{"formula": "Pt₂Si", "sg": "I4/mmm", "case": "reaction: emptying_Si", "xc": "the RPA on a reaction (on r2SCAN's orbitals)", "mean energy to give off all its Si as a solid by the RPA [eV per Si atom]": 1.99}